Y₂CuSb₄ (space group P4̄m2) / DFT-r2SCAN / B_0: 72 GPa
fergusonite NdNbO₄ / DFT-r2SCAN / B_0: 125 GPa
Bi5Fe2O12 (space group C2/m) / r2SCAN+U / B_0: 132 GPa
TaReO6 (space group P21/m) / r2SCAN+rVV10 / B_0: 52 GPa
SnSO₄ (space group P1̄) / r2SCAN+rVV10 / B_0: 29 GPa
GaTi₃N₂ (space group P6₃/mmc) / DFT-r2SCAN / B_0: 195 GPa
Al5As3S3 (space group Cm) / r2SCAN+rVV10 / B_0: 56 GPa
Mg2GeO4 (space group Pnma) / DFT-r2SCAN / B_0: 123 GPa [experiment: bulk modulus 122.6 GPa (olivine, 298 K)]
Ti₂Ni₃Cu₃ (space group R32) / DFT-r2SCAN / B_0: 179 GPa
Ba2CuF6 (space group Cmce) / r2SCAN+U+rVV10 / B_0: 68 GPa
BaNi2In9 (space group P6/mmm) / r2SCAN+rVV10 / B_0: 61 GPa
BaSi4O9 (space group P321) / DFT-r2SCAN / B_0: 121 GPa